Computed values

a single O adatom on clean GaAs(110) was studied in DFT-PBEsol (remark: the same calculation in r2SCAN+rVV10 missed its lab check on barriers; the saddle lies beneath the surface), where its minimum activation energy for surface diffusion by hopping equals 1.722 eV and its second-lowest directional hopping barrier for surface diffusion equals 1.775 eV.
a single Pd adatom on Cu(100) was studied in RPBE (remark: the same calculation in r2SCAN+rVV10 missed its lab check on barriers), where its minimum activation energy for surface diffusion by hopping equals 0.646 eV and its energy barrier for the exchange mechanism with a surface atom equals 0.833 eV.
a rhenium adatom on silver (111) was studied in DFT-PBEsol (remark: the same calculation in r2SCAN+rVV10 missed its lab check on barriers), where its minimum activation energy for surface diffusion by hopping equals 0.048 eV.
a single Pd adatom on clean TiC(100) was studied in rev-vdW-DF2 (remark: the same calculation in r2SCAN+rVV10 missed its lab check on barriers), where its minimum activation energy for surface diffusion by hopping equals 0.244 eV.
Within r2SCAN+rVV10, a single Mo adatom on 3% biaxially tensile-strained Al(111) (remark: not checked against measurements; functionals disagree on its spin) is found to have a minimum activation energy for surface diffusion by hopping of 0.289 eV and an energy barrier for the exchange mechanism with a surface atom of 0.165 eV.
a rhenium adatom on iridium (100) was studied in DFT-PBEsol (remark: the same calculation in r2SCAN+rVV10 missed its lab check on barriers), where its minimum activation energy for surface diffusion by hopping equals 1.635 eV and its energy barrier for the exchange mechanism with a surface atom equals 0.856 eV.
Within RPBE, a single adatom of W on the Ta(110) substrate capped with one pseudomorphic Ru layer (remark: not checked against measurements; a lower site may have been missed; the adatom is metastable, as it's lower once it enters or rearranges the surface; it may sink or react before it hops; the adatom is partly embedded, or the surface buckles under it; the clean slab's structure differs between functionals; the added element's arrangement is assumed) is found to have a minimum activation energy for surface diffusion by hopping of 0.504 eV.
an isolated O adatom on clean β-Mo<sub>2</sub>N(001) was studied in rev-vdW-DF2 (remark: the same calculation in r2SCAN+rVV10 missed its lab check on barriers), where its minimum activation energy for surface diffusion by hopping equals 0.388 eV and its second-lowest directional hopping barrier for surface diffusion equals 0.519 eV.
Within rev-vdW-DF2, an isolated W atom adsorbed on 1L-WS<sub>2</sub> at +1.5% biaxial strain (remark: the same calculation in r2SCAN+rVV10 missed its lab check on barriers; a closer site of lower spin may have been missed; the adatom is metastable, as it's lower once it enters or rearranges the surface) is found to have a minimum activation energy for surface diffusion by hopping of 0.489 eV.
a palladium adatom on gold (100) was studied in DFT-PBEsol (remark: the same calculation in r2SCAN+rVV10 missed its lab check on barriers), where its minimum activation energy for surface diffusion by hopping equals 1.003 eV and its energy barrier for the exchange mechanism with a surface atom equals 0.418 eV.
a single Mo adatom on N-covered Pt(111) (θ_N = 0.25 ML) was studied in RPBE (remark: not checked against measurements; the adatom is metastable, as it's lower once it enters or rearranges the surface; it may sink or react before it hops; the added element's arrangement is assumed), where its minimum activation energy for surface diffusion by hopping equals 0.983 eV.
a phosphorus adatom on rhodium (110) was studied in DFT-PBEsol (remark: the same calculation in r2SCAN+rVV10 missed its lab check on barriers), where its minimum activation energy for surface diffusion by hopping equals 0.322 eV and its second-lowest directional hopping barrier for surface diffusion equals 1.265 eV.
Within r2SCAN+rVV10, a single tantalum adatom on the bare NiSi(010) surface indexed in the Pnma setting with b as the smallest lattice parameter (remark: this method missed its lab check on barriers; the adatom is only metastable, as it can enter the surface; a lower site may have been missed; the adatom is metastable, as it's lower once it enters or rearranges the surface; it may sink or react before it hops; probably depends on the cell's size; the thin slab distorts; the surface is metastable, as it has a lower form) is found to have a minimum activation energy for surface diffusion by hopping of 0.705 eV and a second-lowest directional hopping barrier for surface diffusion of 2.363 eV.
Within r2SCAN+rVV10, a single Fe adatom on clean InP(110) (remark: this method missed its lab check on barriers; the adatom is metastable, as it's lower once it enters or rearranges the surface; it may sink or react before it hops; it lies within the top layers, so is no ordinary adatom; functionals disagree on its spin) is found to have a minimum activation energy for surface diffusion by hopping of 0.337 eV and a second-lowest directional hopping barrier for surface diffusion of 1.045 eV.
an individual niobium adatom on the surface of monolayer 1T-SnS<sub>2</sub> was studied in HSE06//r2SCAN+rVV10 (remark: the same calculation in r2SCAN+rVV10 missed its lab check on barriers), where its minimum activation energy for surface diffusion by hopping equals 1.147 eV.
Within r2SCAN+rVV10, a single Nb adatom on bare GaN(10-10) (remark: this method missed its lab check on barriers; the adatom is metastable, as it's lower once it enters or rearranges the surface; assumes that the spin changes freely along the path) is found to have a minimum activation energy for surface diffusion by hopping of 1.265 eV and a second-lowest directional hopping barrier for surface diffusion of 3.155 eV.